| crystal | symmetry | method | result |
|---|---|---|---|
| intermetallic TaPd5 | Cmmm | DFT-r2SCAN | ε″ (interband, 3 eV) 24; ε″ (interband, 5 eV) 6.7 |
| intermetallic Ti3Co2Ir | P4/mmm | DFT-r2SCAN | ε″ (interband, 0.5 eV) 56; ε″ (interband, 0.75 eV) 28; ε″ (interband, 1 eV) 24; ε″ (interband, 1.25 eV) 22; ε″ (interband, 1.5 eV) 20; ε″ (interband, 2 eV) 20 |
| intermetallic HfPdZn2 | F-43m | DFT-r2SCAN | ε″ (interband, 3 eV) 10; ε″ (interband, 5 eV) 13 |
| intermetallic RuZn2Al | Immm | DFT-r2SCAN | ε″ (interband, 3 eV) 11; ε″ (interband, 5 eV) 14 |